First-principles data

vdW-DF2 run on ScNbS4 (P2/c) (remark: doubtful: it includes the strain energy of another functional's geometry) finished: heat of formation = -1.39 eV atom⁻¹
PBEsol+DMFT run on LaPd2Ga (R-3m) finished: max. long-lived d moment (PM state) = 0.004 μ_B, maximum short-time (τ = 0) d-shell moment = 0.728 μ_B, quasiparticle mass enhancement 1/Z = 1.009